WC gives cubic In-Sn compound InSn [#221] (remark: doubtful: it includes the strain energy of another functional's geometry) an E − E(Cmme) of 21.78 meV per atom.

GGA-PBEsol predicts that cubic Fe-Ni compound Fe$_{2}$Ni [#227] (remark: doubtful) has an E − E(Cmme) of 161.6 meV per atom.